Computed values

At the r2SCAN on r2SCAN+rVV10 geometries level, a surface Ti atom (bonded to 5 N, and to Co of the adsorbate; 0.1 Å below the adsorbate-free surface's top heavy atom) beside intact adsorbed CoCp(CO)2 on clean (100)-oriented TiN surface (coverage = 0.86/nm2) (remark: partly dissociated, with a bond stretched by over 18%) shows a ground-state q_Bader(Ti) of 1.82 e and a q_Bader(Ti) with the core hole (hole charge included) of 1.45 e.
At the r2SCAN on r2SCAN+rVV10 geometries level, a surface Ti atom (bonded to 8 Si; 0.1 Å below the surface's top heavy atom; one of 8 alike) of bare (001) surface of C54-TiSi2 (remark: the thin slab distorts; the surface is metastable, as it has a lower form) shows a ground-state q_Bader(Ti) of 1.21 e and a q_Bader(Ti) with the core hole (hole charge included) of 0.81 e.
At the r2SCAN on r2SCAN+rVV10 geometries level, a surface Ti atom (bonded to 5 O, and to Cl of the adsorbate; 1.4 Å below the adsorbate-free surface's top heavy atom; one of 3 alike) beside the adsorbed product of the step HfCl4 → HfCl3* + Cl* on bare TiO2 rutile (110) surface (coverage = 0.87/nm2) (remark: the product may have lower forms) shows a ground-state q_Bader(Ti) of 2.30 e and a peak-to-peak variation of the initial-state titanium 2p3/2 shift among like atoms of 0.09 eV.